Simulation summary

YScInN₃ in P3m1, No. 156; DFT-PBE (remark: without LO-TO splitting); top optical phonon: 573 cm⁻¹
β-InSe, freestanding sheet, layer count 1; r²SCAN+D3(BJ)-ATM; ionization potential: 6.23 eV
HfN in P6₃/mmc, No. 194; DFT-PBEsol; lattice constant a: 3.124 Å; lattice constant c: 5.387 Å; density: 14.04 g/cm³; mean distance to the nearest neighbour: 2.251 Å; shortest distance between two atoms: 2.251 Å [expt.: HfN (fcc, Fm-3m): density = 13.94 g/cm³]
rutile RuO₂, neutral point defect V_O, ruthenium-rich, 24 atoms/cell; PET-MAD-S 1.6 (machine-learned potential); defect formation energy: 2.11 eV
YAlSi(100) in Cmcm, No. 63, d_slab = 6.0 Å; DFT-PBEsol; mean distance to the nearest neighbour: 2.693 Å; distance between the film's outermost nuclei: 4.125 Å; shortest distance between two atoms: 2.605 Å
L12 Pt₃Ni in Pm3̄m, No. 221, neutral point defect Pt_Ni, platinum-rich, 32 atoms/cell; SevenNet-l3i5 (machine-learned potential); defect formation energy: 0.14 eV
TaW3Si8 in Fmmm, As substituting for Si (next to 5 Si, 1 Ta and 4 W), 1 in 16; DFT-r2SCAN; density of states within about 0.4 eV of the Fermi level: 0.185 states/eV per atom
LaLu2YO6 in Pm; SevenNet-l3i5+D3(BJ) (machine-learned potential); volume: 13.8 Å³ per atom